Simulation summary

gas-phase reaction CH3CH2SH + Si(OCH3)(OSiH3)3 → CH3OH + Si(OSiH3)3(SCH2CH3), second reactant: a molecular model of a methoxy group; surface modeled: silica by transition-state theory with Eckart tunneling on PBE0-D3(BJ)//ωB97X-D3(BJ) (remark: not checked against measurements) → base-10 logarithm of the limiting high-pressure rate constant k∞ in cm³ molecule⁻¹ s⁻¹ at 100 °C -32.6, base-10 logarithm of the limiting high-pressure rate constant k∞ in cm³ molecule⁻¹ s⁻¹ at 200 °C -29.3, base-10 logarithm of the limiting high-pressure rate constant k∞ in cm³ molecule⁻¹ s⁻¹ at 300 °C -27.1, base-10 logarithm of the limiting high-pressure rate constant k∞ in cm³ molecule⁻¹ s⁻¹ at 400 °C -25.5
gas-phase reaction SiCl(CH3)3 + SiH(NH2)3 → SiH(CH3)3 + SiCl(NH2)3, second reactant: a molecular model of a hydride on nitride; surface modeled: silicon nitride by transition-state theory with Eckart tunneling on PW6B95-D3(BJ)//ωB97X-D3(BJ) (remark: not checked against measurements) → base-10 logarithm of the limiting high-pressure rate constant k∞ in cm³ molecule⁻¹ s⁻¹ at 100 °C -34.5, base-10 logarithm of the limiting high-pressure rate constant k∞ in cm³ molecule⁻¹ s⁻¹ at 200 °C -30.4, base-10 logarithm of the limiting high-pressure rate constant k∞ in cm³ molecule⁻¹ s⁻¹ at 300 °C -27.8, base-10 logarithm of the limiting high-pressure rate constant k∞ in cm³ molecule⁻¹ s⁻¹ at 400 °C -25.9
the gas-phase protolysis SiH3CH3 + HCl → SiH3Cl + CH4 by transition-state theory with Eckart tunneling on PBE0-D3(BJ)//ωB97X-D3(BJ) (remark: the same calculation in ωB97M-V missed its lab check on rates) → base-10 logarithm of the limiting high-pressure rate constant k∞ in cm³ molecule⁻¹ s⁻¹ at 100 °C -34.5, base-10 logarithm of the limiting high-pressure rate constant k∞ in cm³ molecule⁻¹ s⁻¹ at 200 °C -29.9, base-10 logarithm of the limiting high-pressure rate constant k∞ in cm³ molecule⁻¹ s⁻¹ at 300 °C -26.9, base-10 logarithm of the limiting high-pressure rate constant k∞ in cm³ molecule⁻¹ s⁻¹ at 400 °C -24.7
protolytic elimination of CH₄ from Al(CH₃)₂Cl + N₂H₄ to form Al(NH₂NH)(CH₃)Cl in the gas phase by transition-state theory with Eckart tunneling on PBE0-D3(BJ)//ωB97X-D3(BJ) (remark: the same calculation in ωB97M-V missed its lab check on rates) → base-10 logarithm of the limiting high-pressure rate constant k∞ in cm³ molecule⁻¹ s⁻¹ at 100 °C -15.4, base-10 logarithm of the limiting high-pressure rate constant k∞ in cm³ molecule⁻¹ s⁻¹ at 200 °C -15.2, base-10 logarithm of the limiting high-pressure rate constant k∞ in cm³ molecule⁻¹ s⁻¹ at 300 °C -15.0, base-10 logarithm of the limiting high-pressure rate constant k∞ in cm³ molecule⁻¹ s⁻¹ at 400 °C -14.8
gas-phase silyl group transfer between PtCl₂(CO)₂ and SiH₂Cl₂ producing Pt(SiHCl₂)Cl(CO)₂ and HCl by transition-state theory with Eckart tunneling on r2SCAN-D4//ωB97X-D3(BJ) (remark: not checked against measurements; a lower saddle may exist) → base-10 logarithm of the limiting high-pressure rate constant k∞ in cm³ molecule⁻¹ s⁻¹ at 100 °C -30.7, base-10 logarithm of the limiting high-pressure rate constant k∞ in cm³ molecule⁻¹ s⁻¹ at 200 °C -27.4, base-10 logarithm of the limiting high-pressure rate constant k∞ in cm³ molecule⁻¹ s⁻¹ at 300 °C -25.2, base-10 logarithm of the limiting high-pressure rate constant k∞ in cm³ molecule⁻¹ s⁻¹ at 400 °C -23.7
gas-phase ligand-exchange reaction SiH(CH₃)₃ + SiH₂Cl₂ → SiHCl(CH₃)₂ + SiH₂ClCH₃ by transition-state theory with Eckart tunneling on PW6B95-D3(BJ)//ωB97X-D3(BJ) (remark: not checked against measurements) → base-10 logarithm of the limiting high-pressure rate constant k∞ in cm³ molecule⁻¹ s⁻¹ at 100 °C -45.2, base-10 logarithm of the limiting high-pressure rate constant k∞ in cm³ molecule⁻¹ s⁻¹ at 200 °C -38.9, base-10 logarithm of the limiting high-pressure rate constant k∞ in cm³ molecule⁻¹ s⁻¹ at 300 °C -34.7, base-10 logarithm of the limiting high-pressure rate constant k∞ in cm³ molecule⁻¹ s⁻¹ at 400 °C -31.8
gas-phase oxidative addition MoCp(CO)(NO) + H2O → MoHCp(OH)(CO)(NO) by transition-state theory with Eckart tunneling on r2SCAN-D4//ωB97X-D3(BJ) (ωB97X-V for some structures) (remark: the same calculation in ωB97M-V missed its lab check on rates; may be far slower at low pressure) → base-10 logarithm of the limiting high-pressure rate constant k∞ in cm³ molecule⁻¹ s⁻¹ at 100 °C -11.2, base-10 logarithm of the limiting high-pressure rate constant k∞ in cm³ molecule⁻¹ s⁻¹ at 200 °C -11.7, base-10 logarithm of the limiting high-pressure rate constant k∞ in cm³ molecule⁻¹ s⁻¹ at 300 °C -12.0, base-10 logarithm of the limiting high-pressure rate constant k∞ in cm³ molecule⁻¹ s⁻¹ at 400 °C -12.2
the gas-phase oxidative addition Rh(C2H4)(acac) + CH3CH2I → Rh(C2H4)(C2H5)(acac)I, acac: acetylacetonate by transition-state theory with Eckart tunneling on r2SCAN-D4//ωB97X-D3(BJ) (remark: the same calculation in ωB97M-V missed its lab check on rates; overstated, as the saddle lies below the reactants; may be far slower at low pressure; backside and radical paths weren't searched) → base-10 logarithm of the limiting high-pressure rate constant k∞ in cm³ molecule⁻¹ s⁻¹ at 100 °C -9.7, base-10 logarithm of the limiting high-pressure rate constant k∞ in cm³ molecule⁻¹ s⁻¹ at 200 °C -10.3, base-10 logarithm of the limiting high-pressure rate constant k∞ in cm³ molecule⁻¹ s⁻¹ at 300 °C -11.2, base-10 logarithm of the limiting high-pressure rate constant k∞ in cm³ molecule⁻¹ s⁻¹ at 400 °C -11.8
abstraction reaction HfCl₄ + H → HfCl₃ + HCl in the gas phase by transition-state theory with Eckart tunneling on PBE0-D3(BJ)//ωB97X-D3(BJ) (remark: not checked against measurements; strong spin-orbit coupling is left out) → base-10 logarithm of the limiting high-pressure rate constant k∞ in cm³ molecule⁻¹ s⁻¹ at 100 °C -19.5, base-10 logarithm of the limiting high-pressure rate constant k∞ in cm³ molecule⁻¹ s⁻¹ at 200 °C -17.4, base-10 logarithm of the limiting high-pressure rate constant k∞ in cm³ molecule⁻¹ s⁻¹ at 300 °C -16.0, base-10 logarithm of the limiting high-pressure rate constant k∞ in cm³ molecule⁻¹ s⁻¹ at 400 °C -15.0
gas-phase reaction Si(CH3)2(N(CH3)2)2 + SiH(NH2)3 → SiH(CH3)2(N(CH3)2) + Si(NH2)3(N(CH3)2), second reactant: a molecular model of a hydride on nitride; surface modeled: silicon nitride by transition-state theory with Eckart tunneling on r2SCAN-D4//ωB97X-D3(BJ) (remark: not checked against measurements) → base-10 logarithm of the limiting high-pressure rate constant k∞ in cm³ molecule⁻¹ s⁻¹ at 100 °C -29.9, base-10 logarithm of the limiting high-pressure rate constant k∞ in cm³ molecule⁻¹ s⁻¹ at 200 °C -27.2, base-10 logarithm of the limiting high-pressure rate constant k∞ in cm³ molecule⁻¹ s⁻¹ at 300 °C -25.4, base-10 logarithm of the limiting high-pressure rate constant k∞ in cm³ molecule⁻¹ s⁻¹ at 400 °C -24.1
protolytic elimination of HN(CH₃)₂ from SiH₃N(CH₃)₂ + HCl to form SiH₃Cl in the gas phase by transition-state theory with Eckart tunneling on PBE0-D3(BJ)//ωB97X-D3(BJ) (remark: the same calculation in ωB97M-V missed its lab check on rates; overstated, as the saddle lies below the reactants) → base-10 logarithm of the limiting high-pressure rate constant k∞ in cm³ molecule⁻¹ s⁻¹ at 100 °C -10.2, base-10 logarithm of the limiting high-pressure rate constant k∞ in cm³ molecule⁻¹ s⁻¹ at 200 °C -10.9, base-10 logarithm of the limiting high-pressure rate constant k∞ in cm³ molecule⁻¹ s⁻¹ at 300 °C -11.4, base-10 logarithm of the limiting high-pressure rate constant k∞ in cm³ molecule⁻¹ s⁻¹ at 400 °C -11.7
gas-phase reaction HfCpCl3 + Si(OH)3(Si(OH)3) → Hf(Si(OH)3)CpCl2 + SiCl(OH)3, second reactant: a molecular model of an oxygen vacancy, which is an Si-Si bond; surface modeled: silica by transition-state theory with Eckart tunneling on ωB97M-V//ωB97X-D3(BJ) (remark: not checked against measurements; another of the model's groups binds in the highest saddle, which may lie too low; a far lower saddle may exist) → base-10 logarithm of the limiting high-pressure rate constant k∞ in cm³ molecule⁻¹ s⁻¹ at 100 °C -23.6, base-10 logarithm of the limiting high-pressure rate constant k∞ in cm³ molecule⁻¹ s⁻¹ at 200 °C -22.6, base-10 logarithm of the limiting high-pressure rate constant k∞ in cm³ molecule⁻¹ s⁻¹ at 300 °C -21.9, base-10 logarithm of the limiting high-pressure rate constant k∞ in cm³ molecule⁻¹ s⁻¹ at 400 °C -21.4
the gas-phase ligand exchange WH2Cp2 + Al(CH3)3 → WH(CH3)Cp2 + AlH(CH3)2 by transition-state theory with Eckart tunneling on PBE0-D3(BJ)//ωB97X-D3(BJ) (remark: not checked against measurements) → base-10 logarithm of the limiting high-pressure rate constant k∞ in cm³ molecule⁻¹ s⁻¹ at 100 °C -36.5, base-10 logarithm of the limiting high-pressure rate constant k∞ in cm³ molecule⁻¹ s⁻¹ at 200 °C -32.1, base-10 logarithm of the limiting high-pressure rate constant k∞ in cm³ molecule⁻¹ s⁻¹ at 300 °C -29.2, base-10 logarithm of the limiting high-pressure rate constant k∞ in cm³ molecule⁻¹ s⁻¹ at 400 °C -27.1
protolytic elimination of HCl from WCl₆ + CH₃OH to form W(CH₃O)Cl₅ in the gas phase by transition-state theory with Eckart tunneling on r2SCAN-D4//ωB97X-D3(BJ) (ωB97X-V for some structures) (remark: the same calculation in ωB97M-V missed its lab check on rates; part of the path wasn't followed, so the barrier may be higher) → base-10 logarithm of the limiting high-pressure rate constant k∞ in cm³ molecule⁻¹ s⁻¹ at 100 °C -22.2, base-10 logarithm of the limiting high-pressure rate constant k∞ in cm³ molecule⁻¹ s⁻¹ at 200 °C -20.3, base-10 logarithm of the limiting high-pressure rate constant k∞ in cm³ molecule⁻¹ s⁻¹ at 300 °C -19.1, base-10 logarithm of the limiting high-pressure rate constant k∞ in cm³ molecule⁻¹ s⁻¹ at 400 °C -18.2
gas-phase silyl group transfer between InCl₃ and SiHCl₃ producing In(SiCl₃)Cl₂ and HCl by transition-state theory with Eckart tunneling on PW6B95-D3(BJ)//ωB97X-D3(BJ) (remark: not checked against measurements) → base-10 logarithm of the limiting high-pressure rate constant k∞ in cm³ molecule⁻¹ s⁻¹ at 100 °C -34.2, base-10 logarithm of the limiting high-pressure rate constant k∞ in cm³ molecule⁻¹ s⁻¹ at 200 °C -30.1, base-10 logarithm of the limiting high-pressure rate constant k∞ in cm³ molecule⁻¹ s⁻¹ at 300 °C -27.4, base-10 logarithm of the limiting high-pressure rate constant k∞ in cm³ molecule⁻¹ s⁻¹ at 400 °C -25.5
gas-phase insertion TiCpCl3 + SiCl2 → Ti(SiCl3)CpCl2 by transition-state theory with Eckart tunneling on PW6B95-D3(BJ)//ωB97X-D3(BJ) (remark: the same calculation in ωB97M-V missed its lab check on rates; overstated, as the saddle lies below the reactants; may be far slower at low pressure) → base-10 logarithm of the limiting high-pressure rate constant k∞ in cm³ molecule⁻¹ s⁻¹ at 100 °C -13.5, base-10 logarithm of the limiting high-pressure rate constant k∞ in cm³ molecule⁻¹ s⁻¹ at 200 °C -14.1, base-10 logarithm of the limiting high-pressure rate constant k∞ in cm³ molecule⁻¹ s⁻¹ at 300 °C -14.4, base-10 logarithm of the limiting high-pressure rate constant k∞ in cm³ molecule⁻¹ s⁻¹ at 400 °C -14.7
gas-phase addition of NH₃ to WOF₄ to form W(NH₂)(OH)F₄ by transition-state theory with Eckart tunneling on PBE0-D3(BJ)//ωB97X-D3(BJ) (ωB97X-V for some structures) (remark: not checked against measurements; may be far slower at low pressure) → base-10 logarithm of the limiting high-pressure rate constant k∞ in cm³ molecule⁻¹ s⁻¹ at 100 °C -27.2, base-10 logarithm of the limiting high-pressure rate constant k∞ in cm³ molecule⁻¹ s⁻¹ at 200 °C -24.2, base-10 logarithm of the limiting high-pressure rate constant k∞ in cm³ molecule⁻¹ s⁻¹ at 300 °C -22.3, base-10 logarithm of the limiting high-pressure rate constant k∞ in cm³ molecule⁻¹ s⁻¹ at 400 °C -20.9
gas-phase abstraction Ta((CH3)3CN)(N(CH3)2)3 + H → Ta(CH3C(CH2)(CH3)N)(N(CH3)2)3 + H2 by transition-state theory with Eckart tunneling on PBE0-D3(BJ)//ωB97X-D3(BJ) (remark: not checked against measurements) → base-10 logarithm of the limiting high-pressure rate constant k∞ in cm³ molecule⁻¹ s⁻¹ at 100 °C -13.9, base-10 logarithm of the limiting high-pressure rate constant k∞ in cm³ molecule⁻¹ s⁻¹ at 200 °C -13.1, base-10 logarithm of the limiting high-pressure rate constant k∞ in cm³ molecule⁻¹ s⁻¹ at 300 °C -12.6, base-10 logarithm of the limiting high-pressure rate constant k∞ in cm³ molecule⁻¹ s⁻¹ at 400 °C -12.2
gas-phase reaction CH3C(O)OH + cyclo[NHSiH2NHSiH2] → CH3C(O)OSiH2NHSiH2NH2, second reactant: a molecular model of a silazane ring of two Si; surface modeled: silicon nitride by transition-state theory with Eckart tunneling on PW6B95-D3(BJ)//ωB97X-D3(BJ) (remark: not checked against measurements; a structure keeps a stray imaginary mode; overstated, as the saddle lies below the reactants) → base-10 logarithm of the limiting high-pressure rate constant k∞ in cm³ molecule⁻¹ s⁻¹ at 100 °C -12.4, base-10 logarithm of the limiting high-pressure rate constant k∞ in cm³ molecule⁻¹ s⁻¹ at 200 °C -13.0, base-10 logarithm of the limiting high-pressure rate constant k∞ in cm³ molecule⁻¹ s⁻¹ at 300 °C -13.3, base-10 logarithm of the limiting high-pressure rate constant k∞ in cm³ molecule⁻¹ s⁻¹ at 400 °C -13.5
gas-phase abstraction from SiBr₄ by SiH₃ to form SiBr₃ and SiH₃Br by transition-state theory with Eckart tunneling on PW6B95-D3(BJ)//ωB97X-D3(BJ) → base-10 logarithm of the limiting high-pressure rate constant k∞ in cm³ molecule⁻¹ s⁻¹ at 100 °C -15.8, base-10 logarithm of the limiting high-pressure rate constant k∞ in cm³ molecule⁻¹ s⁻¹ at 200 °C -15.2, base-10 logarithm of the limiting high-pressure rate constant k∞ in cm³ molecule⁻¹ s⁻¹ at 300 °C -14.8, base-10 logarithm of the limiting high-pressure rate constant k∞ in cm³ molecule⁻¹ s⁻¹ at 400 °C -14.5
abstraction reaction WOCl₄ + H → WOCl₃ + HCl in the gas phase by transition-state theory with Eckart tunneling on PBE0-D3(BJ)//ωB97X-D3(BJ) (remark: not checked against measurements; strong spin-orbit coupling is left out) → base-10 logarithm of the limiting high-pressure rate constant k∞ in cm³ molecule⁻¹ s⁻¹ at 100 °C -10.0, base-10 logarithm of the limiting high-pressure rate constant k∞ in cm³ molecule⁻¹ s⁻¹ at 200 °C -10.0, base-10 logarithm of the limiting high-pressure rate constant k∞ in cm³ molecule⁻¹ s⁻¹ at 300 °C -9.9, base-10 logarithm of the limiting high-pressure rate constant k∞ in cm³ molecule⁻¹ s⁻¹ at 400 °C -9.9
gas-phase ligand-exchange reaction GeCl₄ + AlI₃ → GeCl₃I + AlClI₂ by transition-state theory with Eckart tunneling on PBE0-D3(BJ)//ωB97X-D3(BJ) (remark: not checked against measurements) → base-10 logarithm of the limiting high-pressure rate constant k∞ in cm³ molecule⁻¹ s⁻¹ at 100 °C -18.9, base-10 logarithm of the limiting high-pressure rate constant k∞ in cm³ molecule⁻¹ s⁻¹ at 200 °C -18.1, base-10 logarithm of the limiting high-pressure rate constant k∞ in cm³ molecule⁻¹ s⁻¹ at 300 °C -17.6, base-10 logarithm of the limiting high-pressure rate constant k∞ in cm³ molecule⁻¹ s⁻¹ at 400 °C -17.2
gas-phase addition of NH₃ to CrO₂Cl₂ to form CrO(NH₂)(OH)Cl₂ by transition-state theory with Eckart tunneling on r2SCAN-D4//ωB97X-D3(BJ) (remark: not checked against measurements; may be far slower at low pressure) → base-10 logarithm of the limiting high-pressure rate constant k∞ in cm³ molecule⁻¹ s⁻¹ at 100 °C -30.4, base-10 logarithm of the limiting high-pressure rate constant k∞ in cm³ molecule⁻¹ s⁻¹ at 200 °C -26.8, base-10 logarithm of the limiting high-pressure rate constant k∞ in cm³ molecule⁻¹ s⁻¹ at 300 °C -24.5, base-10 logarithm of the limiting high-pressure rate constant k∞ in cm³ molecule⁻¹ s⁻¹ at 400 °C -22.8
the gas-phase abstraction ZrCl4 + H → ZrCl3 + HCl by transition-state theory with Eckart tunneling on PBE0-D3(BJ)//ωB97X-D3(BJ) (remark: not checked against measurements) → base-10 logarithm of the limiting high-pressure rate constant k∞ in cm³ molecule⁻¹ s⁻¹ at 100 °C -16.1, base-10 logarithm of the limiting high-pressure rate constant k∞ in cm³ molecule⁻¹ s⁻¹ at 200 °C -14.7, base-10 logarithm of the limiting high-pressure rate constant k∞ in cm³ molecule⁻¹ s⁻¹ at 300 °C -13.8, base-10 logarithm of the limiting high-pressure rate constant k∞ in cm³ molecule⁻¹ s⁻¹ at 400 °C -13.2
oxidative addition reaction RhCl(CO)₂ + NH₃ → RhH(NH₂)Cl(CO)₂ in the gas phase by transition-state theory with Eckart tunneling on ωB97M-V//ωB97X-D3(BJ) (remark: this method missed its lab check on rates; may be far slower at low pressure; the pair may be trapped as a complex) → base-10 logarithm of the limiting high-pressure rate constant k∞ in cm³ molecule⁻¹ s⁻¹ at 100 °C -22.2, base-10 logarithm of the limiting high-pressure rate constant k∞ in cm³ molecule⁻¹ s⁻¹ at 200 °C -20.4, base-10 logarithm of the limiting high-pressure rate constant k∞ in cm³ molecule⁻¹ s⁻¹ at 300 °C -19.2, base-10 logarithm of the limiting high-pressure rate constant k∞ in cm³ molecule⁻¹ s⁻¹ at 400 °C -18.3
the gas-phase protolysis MoOCl4 + (CH3)3CNH2 → MoO((CH3)3CNH)Cl3 + HCl by transition-state theory with Eckart tunneling on ωB97M-V//ωB97X-D3(BJ) (remark: this method missed its lab check on rates) → base-10 logarithm of the limiting high-pressure rate constant k∞ in cm³ molecule⁻¹ s⁻¹ at 100 °C -19.0, base-10 logarithm of the limiting high-pressure rate constant k∞ in cm³ molecule⁻¹ s⁻¹ at 200 °C -18.2, base-10 logarithm of the limiting high-pressure rate constant k∞ in cm³ molecule⁻¹ s⁻¹ at 300 °C -17.7, base-10 logarithm of the limiting high-pressure rate constant k∞ in cm³ molecule⁻¹ s⁻¹ at 400 °C -17.3
gas-phase reaction Ru(dmbd)(CO)2 + cyclo[NHSiH2NHSiH2] → RuH(cyclo[NSiH2NHSiH2])(dmbd)(CO)2, second reactant: a molecular model of a silazane ring of two Si; surface modeled: silicon nitride; dmbd: 2,3-dimethylbutadiene by transition-state theory with Eckart tunneling on ωB97M-V//ωB97X-D3(BJ) (remark: not checked against measurements; the pair has a much lower bound form, so the molecule may stay on the site instead; a structure keeps a stray imaginary mode; part of the path wasn't followed, so the barrier may be higher) → base-10 logarithm of the limiting high-pressure rate constant k∞ in cm³ molecule⁻¹ s⁻¹ at 100 °C -23.4, base-10 logarithm of the limiting high-pressure rate constant k∞ in cm³ molecule⁻¹ s⁻¹ at 200 °C -21.8, base-10 logarithm of the limiting high-pressure rate constant k∞ in cm³ molecule⁻¹ s⁻¹ at 300 °C -20.7, base-10 logarithm of the limiting high-pressure rate constant k∞ in cm³ molecule⁻¹ s⁻¹ at 400 °C -19.9
gas-phase ligand-exchange reaction Ta(CH₃)₃Cl₂ + SiH₂Cl₂ → Ta(CH₃)₂Cl₃ + SiH₂ClCH₃ by transition-state theory with Eckart tunneling on ωB97M-V//ωB97X-D3(BJ) (remark: not checked against measurements) → base-10 logarithm of the limiting high-pressure rate constant k∞ in cm³ molecule⁻¹ s⁻¹ at 100 °C -35.1, base-10 logarithm of the limiting high-pressure rate constant k∞ in cm³ molecule⁻¹ s⁻¹ at 200 °C -30.9, base-10 logarithm of the limiting high-pressure rate constant k∞ in cm³ molecule⁻¹ s⁻¹ at 300 °C -28.2, base-10 logarithm of the limiting high-pressure rate constant k∞ in cm³ molecule⁻¹ s⁻¹ at 400 °C -26.2
the gas-phase reaction MoOCl4 + Si(NH2)(OSiH3)3 → MoO(NHSi(OSiH3)3)Cl3 + HCl, second reactant: a molecular model of an amino group on oxide; surface modeled: silicon oxynitride by transition-state theory with Eckart tunneling on r2SCAN-D4//ωB97X-D3(BJ) (remark: not checked against measurements) → base-10 logarithm of the limiting high-pressure rate constant k∞ in cm³ molecule⁻¹ s⁻¹ at 100 °C -19.7, base-10 logarithm of the limiting high-pressure rate constant k∞ in cm³ molecule⁻¹ s⁻¹ at 200 °C -19.1, base-10 logarithm of the limiting high-pressure rate constant k∞ in cm³ molecule⁻¹ s⁻¹ at 300 °C -18.8, base-10 logarithm of the limiting high-pressure rate constant k∞ in cm³ molecule⁻¹ s⁻¹ at 400 °C -18.5
gas-phase ligand-exchange reaction WOF₄ + AlH₃ → WH(O)F₃ + AlH₂F by transition-state theory with Eckart tunneling on r2SCAN-D4//ωB97X-D3(BJ) (remark: not checked against measurements; in ωB97M-V at 300 °C it's limited by collisions, so only an upper bound; overstated, as the saddle lies below the reactants) → base-10 logarithm of the limiting high-pressure rate constant k∞ in cm³ molecule⁻¹ s⁻¹ at 100 °C -9.4, base-10 logarithm of the limiting high-pressure rate constant k∞ in cm³ molecule⁻¹ s⁻¹ at 200 °C -9.3, base-10 logarithm of the limiting high-pressure rate constant k∞ in cm³ molecule⁻¹ s⁻¹ at 300 °C -9.3, base-10 logarithm of the limiting high-pressure rate constant k∞ in cm³ molecule⁻¹ s⁻¹ at 400 °C -9.2
the gas-phase oxidative addition RhCl(CO) + CH4 → RhH(CH3)Cl(CO) by transition-state theory with Eckart tunneling on r2SCAN-D4//ωB97X-D3(BJ) (remark: the same calculation in ωB97M-V missed its lab check on rates; needs a change of spin, so may be far slower; may be far slower at low pressure) → log10 of the high-pressure-limit rate constant (cm³ molecule⁻¹ s⁻¹) for the singlet pathway at 100 °C -9.6, log10 of the high-pressure-limit rate constant (cm³ molecule⁻¹ s⁻¹) for the singlet pathway at 200 °C -10.0, log10 of the high-pressure-limit rate constant (cm³ molecule⁻¹ s⁻¹) for the singlet pathway at 300 °C -10.3, log10 of the high-pressure-limit rate constant (cm³ molecule⁻¹ s⁻¹) for the singlet pathway at 400 °C -10.5
the gas-phase abstraction BBr3 + CH3 → BBr2 + CH3Br by transition-state theory with Eckart tunneling on ωB97M-V//ωB97X-D3(BJ) → base-10 logarithm of the limiting high-pressure rate constant k∞ in cm³ molecule⁻¹ s⁻¹ at 100 °C -29.2, base-10 logarithm of the limiting high-pressure rate constant k∞ in cm³ molecule⁻¹ s⁻¹ at 200 °C -25.7, base-10 logarithm of the limiting high-pressure rate constant k∞ in cm³ molecule⁻¹ s⁻¹ at 300 °C -23.5, base-10 logarithm of the limiting high-pressure rate constant k∞ in cm³ molecule⁻¹ s⁻¹ at 400 °C -21.9